DFT results

Q: What does r2SCAN with independent particles and HSE06's gap, at long wavelengths give for trigonal Hf2Ba3SbO9 (space group #156)?
A: The zero-frequency birefringence at the independent-particle level is 0.013 and the static refractive index in the independent-particle approximation is 2.09.

Q: What does r2SCAN with independent particles and HSE06's gap, at long wavelengths give for tetragonal BeSn4O8B2 (space group #81)?
A: The zero-frequency birefringence at the independent-particle level is 0.172 and the static refractive index in the independent-particle approximation is 2.16.

When CdSiP2 (I-42d) is measured, the size of the birefringence is 0.051 (chalcopyrite, at 2066 nm, 300 K) and the refractive index is 3.414 (at 632.8 nm, in the basal plane, 300 K).
Q: What does r2SCAN+rVV10 with independent particles and HSE06's gap, at long wavelengths give for CdSiP2 (space group I-42d)?
A: The zero-frequency birefringence at the independent-particle level is 0.044 and the static refractive index in the independent-particle approximation is 3.03.

Q: What does r2SCAN+rVV10 with independent particles and HSE06's gap, at long wavelengths give for trigonal Hg3SiS2F6 (space group #164)?
A: The zero-frequency birefringence at the independent-particle level is 0.161 and the static refractive index in the independent-particle approximation is 1.95.

Q: What does r2SCAN+rVV10 with independent particles and HSE06's gap, at long wavelengths give for monoclinic Sn2InCl5 (space group #14)?
A: The zero-frequency birefringence at the independent-particle level is 0.065 and the static refractive index in the independent-particle approximation is 2.24.

Task: estimate the r2SCAN with independent particles and r2SCAN's gap, at long wavelengths result for tetragonal Mg2RbAs2H (space group #107).
Answer: zero-frequency birefringence at the independent-particle level 0.124 and static refractive index in the independent-particle approximation 2.55

Task: estimate the r2SCAN with independent particles and G0W0's gap, at long wavelengths result for monoclinic arsenic dioxide (space group #15).
Answer: zero-frequency birefringence at the independent-particle level 0.160 and static refractive index in the independent-particle approximation 2.13

Task: estimate the r2SCAN with independent particles and HSE06's gap, at long wavelengths result for Hg4Sb4O5Br6 (space group P21/c).
Answer: zero-frequency birefringence at the independent-particle level 0.330 and static refractive index in the independent-particle approximation 2.12

Task: estimate the r2SCAN+rVV10 with independent particles and G0W0's gap, at long wavelengths result for orthorhombic Nb2BaTe4 (space group #25).
Answer: zero-frequency birefringence at the independent-particle level 0.753 and static refractive index in the independent-particle approximation 3.80

Q: What does r2SCAN with independent particles and G0W0's gap, at long wavelengths give for tetragonal TiAlLiO4 (space group #91)?
A: The zero-frequency birefringence at the independent-particle level is 0.003 and the static refractive index in the independent-particle approximation is 1.90.

Q: What does r2SCAN with independent particles and r2SCAN's gap, at long wavelengths give for ZrOSe (space group P4/nmm)?
A: The zero-frequency birefringence at the independent-particle level is 0.044 and the static refractive index in the independent-particle approximation is 3.36.

Task: estimate the r2SCAN+rVV10 with independent particles and r2SCAN+rVV10's gap, at long wavelengths result for hexagonal SrAs (space group #189).
Answer: zero-frequency birefringence at the independent-particle level 0.766 and static refractive index in the independent-particle approximation 2.85